Calculated properties

gaseous La(NH2)3 | PBE0-D3(BJ) | coordination bond length La-N, central atom to ligand 2.278 Å | q(La) of the central atom, IAO 1.23 e | q_Bader(La), central atom 2.08 e